Simulation summary

When the (100) face of Al₂Ni₃Co₂ (space group C2/m) (11.2 Å thick layer) is calculated with PBEsol+DMFT, the calculated Eg is 0.00 eV.
When the (10-10) surface of RhCo2NiAl4 (space group R-3m) (3.5 Å film) is calculated with DFT (r2SCAN) (remark: doubtful), the work function is 4.20 eV.
When the (010) face of AgCaSb (space group Pnma) (4.6 Å thick layer) is calculated with hybrid DFT (HSE06), the calculated Eg^dir is 1.003 eV.
When a neutral vacancy on the Sb sublattice (next to 5 Ga and 2 Sb) in Ga₃InAsSb₃ (space group Cm) (32-site supercell) is calculated with r2SCAN+SOC, the N(E) within ~0.4 eV of EF is 0.364 states/eV per atom.
When the (11-20) face of Zn₂Ca₂SrSi₂ (space group R-3m) (8.3 Å thick layer) is calculated with DFT (r2SCAN), the surface energy γ is 0.96 J/m^2.
When CrBiF₆ (space group R-3) is calculated with PBEsol+DMFT, the largest paramagnetic-state d-shell local moment at long times is 2.943 Bohr magnetons and the largest unscreened (instantaneous) d-shell local moment is 3.026 Bohr magnetons.
We ran DFT (LDA) on S substituting for O in MnMgC₂O₆ (space group R-3) (1/18 substitution) and found that its total magnetization of the cell is 15 Bohr magnetons and its largest on-site spin moment is 4.595 Bohr magnetons.
When rutile RuO₂ is calculated with DFT-PBEsol, the a-axis length is 4.466 Å, the cell parameter along the c axis is 3.094 Å, the D_calc is 7.161 g/cm^3, the nearest-neighbor distance averaged over all atoms is 1.933 Å and the minimum distance between any two atoms is 1.933 Å. When it is measured, a = 4.5, c = 3.107 Å and the density is 6970 kg/m³ (tetragonal, 298 K).
We ran DFT-PBEsol on Nb₁₂CS₁₅ (space group Pm) and found that its calculated HOMO-LUMO gap is 0.000 eV.
When the (0001) face of WTa₂ (space group P-3m1) (8.5 Å thick layer) is calculated with DFT (r2SCAN), the nearest-neighbor distance averaged over all atoms is 2.712 Å, the slab thickness between the outermost nuclei is 7.096 Å and the minimum distance between any two atoms is 2.686 Å.
When H substituting for O (4-fold site) in HP-clinoenstatite MgSiO₃ (1/24 substitution) is calculated with hybrid DFT (HSE06), the calculated widest gap in the density of states around EF is 3.992 eV, the calculated HOMO-LUMO gap is 2.309 eV, the total magnetization of the cell is 1 Bohr magnetons and the largest on-site spin moment is 0.127 Bohr magnetons. In the lab, undoped MgSiO3 (enstatite, Pbca) shows a band gap of 8.8 eV (300 K, normal-incidence specular reflectance).
When Zn4Si3GeO12 (space group R3) is calculated with MACE-MPA-0 (machine-learned potential), the polycrystalline transverse sound velocity is 4.543 km/s and the θD from the mean sound velocity is 722.4 K.
We ran AM05 on V substituting for Ti in MgTiCu4In2 (space group P4/mmm) (1 in 4) and found that its N(E) within ~0.4 eV of EF is 0.389 states/eV per atom.
When RaCd2As2 (space group P-3m1) is calculated with r2SCAN+rVV10, the hole effective mass (harmonic mean over directions) is 0.101 mₑ.
We ran hybrid DFT (HSE06) on NbTaY₂N₄O₂ (space group Pm) and found that its formation enthalpy is -2.01 eV/atom.
We ran hybrid DFT (HSE06) on In substituting for Ga (site 3 of 3) in Ga₃B₂P₅ (space group R3m) (1/9 substitution) and found that its calculated widest gap in the density of states around EF is 1.266 eV and its calculated HOMO-LUMO gap is 1.266 eV.
When Na substituting for Mg (site 2 of 2) in Mg3V2O8 (space group Cmce) (1 in 6) is calculated with DFT-PBEsol, the substitution energy is 4.33 eV.
When the (100) face of AgScSe₂ (space group P2₁2₁2₁) (6.0 Å thick layer) is calculated with HISS+SOC, the electron affinity is 3.70 eV.
When a neutral Se-on-S antisite in Pb4SSeTe2 (space group P2/m) (32-atom cell, from the pure elements) is calculated with PET-OMat-S (machine-learned potential), the defect formation energy is -0.10 eV.
We ran r2SCAN+rVV10 on CaScSe2 (space group P4/mmm) and found that its N(E) within ~0.2 eV of EF is 0.422 states/eV per atom and its average Fermi velocity is 5.580 10⁵ m/s.
When the neutral H interstitial in Co₃Se₄O₁₀Cl₂ (space group C2/m) (38-site supercell) is calculated with DFT-PBEsol, the total magnetization of the cell is 17 Bohr magnetons and the largest on-site spin moment is 2.439 Bohr magnetons.
When CoTiSi₄ (space group R-3m) is calculated with SevenNet-l3i5 (machine-learned potential), the formation enthalpy is -0.38 eV/atom.
We ran DFT-PBEsol on Ba substituting for Ca in RhNbCa (space group P4/nmm) (1/8 substitution) and found that its N(E) within ~0.4 eV of EF is 0.753 states/eV per atom.
We ran DFT (r2SCAN) on the (110) surface of MgGa5 (space group C2/m) (3.7 Å film) (remark: doubtful: it includes the strain energy of another functional's geometry) and found that its surface energy γ is 0.68 J/m^2.
We ran PET-OMAD-S (machine-learned potential) on InAlPSb (space group P21/m) and found that its lowest optical phonon frequency at Γ (imaginary shown as negative) is 22.23 cm⁻¹.
When CrMo₂VN₄ (space group P-6m2) is calculated with MACE-MPA-0 (machine-learned potential), the average volume per atom is 9.3 A^3/atom.
We ran hybrid DFT (HSE06) on the (001) surface of Ru2CoAl2 (space group I4/mmm) (14.0 Å film) and found that its net magnetic moment μ is 0.60 Bohr magnetons per atom.
We ran DFT-PBEsol on the (100) face of Cu₅Pt₂Ge (space group Pbam) (10.5 Å thick layer) and found that its surface energy γ is 1.84 J/m^2.
We ran DFT-PBEsol on NbNiAl2 (space group P4/mmm) and found that its θD from the mean sound velocity is 505.4 K.
When a (110) surface slab of Zn₄Pd₅Pt₄ (roughly 14 angstroms thick, using the ordered phase's crystallographic axes) is calculated with HISS, the calculated Eg is 0.00 eV.
We ran hybrid DFT (HSE06) on Zr substituting for La (next to 4 Cu, 10 Ge and 1 Pt) in La2PtCuGe4 (space group C2) (1 in 8) and found that its substitution energy is 2.41 eV.
We ran DFT-PBEsol on Ga₄Cu₂VZr (space group P4mm) and found that its average volume per atom is 14.9 A^3/atom.